Computed values

According to vdW-DF2, SiCl₄ on Ru(0001)-(1×1)-H with H in fcc hollow sites (coverage 0.99 per nm², intact) (remark: not checked against measurements) has an adsorption energy (negative if bound) of -0.37 eV.
At the HSE06 level, a peroxide defect (q = +2) formed by hole self-trapping in amorphous In-Zn oxide with In:Zn = 1:5 (mean over sites at the top of the valence band, Fermi level at the conduction band minimum, against the perfect film) (remark: a learned potential made the glass; not checked against measurements, and a related check on crystals missed) shows a formation energy (charge +2) of 2.80 eV.
According to r2SCAN, an O vacancy near the interface of amorphous Al2O3 on amorphous InGaZnO4 (1.2 Å into the amorphous Al2O3 from interface 1, total charge +1, reaction: H in the O vacancy → the vacancy + H on a nearby anion) (remark: one path at one site in one model; the reactants have a lower arrangement; the products have a lower arrangement; only H's modes are counted; not checked against measurements) has a zero-point correction to the forward barrier (with hydrogen) of -0.090 eV, a zero-point correction to the forward barrier (with deuterium) of -0.064 eV, a zero-point correction to the reverse barrier (with hydrogen) of -0.171 eV, a zero-point correction to the reverse barrier (with deuterium) of -0.121 eV, a zero-point correction to the reaction energy (with hydrogen) of 0.080 eV and a zero-point correction to the reaction energy (with deuterium) of 0.057 eV.
According to a collision-limit estimate on ωB97M(2)//PBE0-D3(BJ), the gas-phase reaction Hf(MeCp)(NEtMe)3 → Hf(MeCp)(NEtMe)2 + NEtMe (remark: not checked against measurements) has a log10 of an upper bound on the high-pressure rate constant in s⁻¹ (200 °C) of -21.2, a log10 of an upper bound on the high-pressure rate constant in s⁻¹ (300 °C) of -13.9 and a log10 of an upper bound on the high-pressure rate constant in s⁻¹ (400 °C) of -8.8.